crystal; space group; functional; result
CN2Zr3; C2/m; DFT-PBE; "shortest distance from Zr to its first shell of neighbours 2.286 Å; longest distance from Zr to its first shell of neighbours 2.347 Å"
Co3Cu3Ni2; Pmm2; PET-OMat-S (machine-learned potential); bulk modulus 179 GPa